Computed values

Rb<sub>2</sub>AuRhF<sub>6</sub> [Fm-3m, No. 225]
functional: TASK
calculated band gap E<sub>g</sub>: 1.32 eV

chromium dinitride [P-6m2, No. 187]
functional: SCAN
volume: 7.8 Å³/atom